{"compound": "MgHg4Zn2S7", "space_group": "Imm2, no. 44", "method": "r2SCAN", "hole effective mass m_h* harmonically averaged over directions [m_e]": 0.277}